Simulation summary

Q: What does DFT-PBEsol give for Ta₂O₅ (tantala) (#65) (relaxed from P2/m)?
A: The lowest Γ-point phonon frequency excluding acoustic modes (imaginary reported as negative) is 10.15 1/cm, the one-third of the trace of the high-frequency dielectric tensor is 5.492 and the long-wavelength refractive index n_∞ averaged over polarisation directions is 2.344.
Experiment gives Ta2O5 (phase not stated) an electronic permittivity of 4.84 (refractive index squared) and a refractive index of 2.27 (at 488 nm).

Task: estimate the PET-OMat-S (machine-learned potential) result for Ga₂Te₃ (digallium tritelluride) (#169).
Answer: volume 33.2 Å³/atom

Q: What does DFT-PBEsol give for RuNi₄Al₅ (#156) (P = 2 GPa)?
A: The D(E) averaged from about 0.2 eV below to about 0.2 eV above E_F is 0.667 states/eV per atom.

Q: What does DFT-r2SCAN give for LuSe₂ (#28)?
A: The formation enthalpy is -1.65 eV per atom.

Q: What does r2SCAN+D3(BJ) give for W₃ZrS₈ (#187)?
A: The computed bandgap energy is 0.00 eV.

Task: estimate the DFT-PBEsol result for MgPb₃S₄ (#166).
Answer: computed bandgap energy 0.20 eV

Task: estimate the optPBE-vdW result for Cu₃Ag₂In (#5).
Answer: formation enthalpy 0.06 eV per atom

Q: What does DFT-PBEsol give for CoPt3 (C2/m) (spins parallel)?
A: The cell parameter a is 8.997 Å, the lattice constant b is 2.710 Å, the c is 4.700 Å, the calculated density is 18.98 g/cc and the average distance from each atom to its closest neighbor is 2.665 Å.

Task: estimate the DFT-PBEsol result for MnFe₃Ga₄ (#123).
Answer: magnetic moment per atom 0.46 μB per atom

Task: estimate the DFT-r2SCAN result for FrRbNaSb (#164) (remark: doubtful).
Answer: hole effective mass m_h* harmonically averaged over directions 0.904 m_0

Task: estimate the GFN1-xTB (tight binding) result for wurtzite GeC (P63mc) (-0.75% biaxial strain in the (0001) plane).
Answer: elastic strain energy 1.747 meV atom⁻¹ and avg. in-plane stress (+ = tension) -3.030 GPa

Task: estimate the DFT-r2SCAN result for rock-salt yttrium monotelluride (#225).
Answer: D(E) averaged from about 0.2 eV below to about 0.2 eV above E_F 0.556 states/eV per atom and mean magnitude of the group velocity on the Fermi surface 8.235 10⁵ m/s

Q: What does SevenNet-l3i5 (machine-learned potential) give for NaIn₃P₂Te₂ (#115)?
A: The lowest Γ-point phonon frequency excluding acoustic modes (imaginary reported as negative) is 32.79 1/cm.

Task: estimate the DFT-PBEsol result for MgBe₄SSe₄ (#160).
Answer: computed bandgap energy 1.83 eV

Q: What does DFT-r2SCAN give for Ta12RhAuSb2 (Pmm2) (+1.6% biaxial strain in the (001) plane)?
A: The distance from tantalum to the furthest atom in its first coordination sphere is 3.271 Å and the strain perpendicular to the (001) plane is -0.873 %.

Task: estimate the HSE06+D3 result for 2H-tin(IV) sulfide (#164) (shear strain of +2.4% between the [11̄00] and [112̄0] directions).
Answer: computed smallest valence-to-conduction band gap at the same k-point 2.806 eV, hole effective mass m_h* harmonically averaged over directions 0.551 m_0, elastic strain energy 2.074 meV atom⁻¹ and σ_shear 1.172 GPa
When unstrained SnS2 (CdI2 type (C6), P-3m1) is measured, the smallest direct gap is 2.88 eV (direct transition, optical absorption).

Task: estimate the DFT-HSE06 result for Fe₁₄AlSn (#65) (-2% (010) biaxial strain).
Answer: D(E) averaged from about 0.4 eV below to about 0.4 eV above E_F 0.336 states/eV per atom, degree of spin polarisation around E_F -46.18 % and highest spin magnetic moment among all atomic sites 3.014 μ_B

Task: estimate the SG4 result for Ba₃ZnS₄ (#167).
Answer: hole effective mass m_h* harmonically averaged over directions 0.615 m_0

Task: estimate the AM05 result for rutile TiO2 (P42/mnm).
Answer: structural energy difference relative to the P63/mmc form -22.89 meV atom⁻¹

Q: What does MS2 give for KFeAlH6 (P312) (remark: doubtful)?
A: The hole effective mass m_h* harmonically averaged over directions is 8.549 m_0.

Task: estimate the HSE06+D3(BJ) result for C₄Cl₃CoO₄Ge (#146) (P = 0.5 GPa).
Answer: computed bandgap energy 4.62 eV

Task: estimate the DFT (LDA) result for GaNbO₄ (gallium niobate) (#30).
Answer: computed smallest valence-to-conduction band gap at the same k-point 3.160 eV

Task: estimate the vdW-DF-C09 result for Lu₄NO₃ (#221).
Answer: ν (Hill average) 0.245, polycrystalline longitudinal elastic wave velocity v_l 5.006 km s⁻¹, polycrystalline shear wave velocity 2.909 km s⁻¹ and θ_D from elastic constants 411.7 K

Q: What does rVV10 give for BiSe2 (P-1)?
A: The cell parameter a is 4.252 Å, the lattice constant b is 5.926 Å, the c is 7.901 Å, the calculated density is 6.612 g/cc, the average distance from each atom to its closest neighbor is 2.676 Å and the shortest center-to-vertex distance in the Bi coordination polyhedron is 2.785 Å.